DFT results

According to transition-state theory on rev-vdW-DF2//r2SCAN+rVV10, the reaction O-H* + ReF6 → O-ReF5* + HF (first ligand exchange) on SiO2(101) surface (α-cristobalite) bearing 4.9 OH/nm² as single silanols (slab model with a 1.63 nm² lateral cell) (remark: r2SCAN+rVV10 missed its lab check on barriers) has a log10 of the gas-surface reaction rate in s⁻¹ per free site at a reactant gas pressure of 1 Torr and 100 °C of -5.4, a log10 of the gas-surface reaction rate in s⁻¹ per free site at a reactant gas pressure of 1 Torr and 200 °C of -4.3, a log10 of the gas-surface reaction rate in s⁻¹ per free site at a reactant gas pressure of 1 Torr and 300 °C of -3.6, a log10 of the gas-surface reaction rate in s⁻¹ per free site at a reactant gas pressure of 1 Torr and 400 °C of -3.1, a log₁₀ of the first-order rate constant for reaction from the adsorbed state, in s⁻¹, at 100 °C of 2.8 and a log₁₀ of the first-order rate constant for reaction from the adsorbed state, in s⁻¹, at 200 °C of 4.5.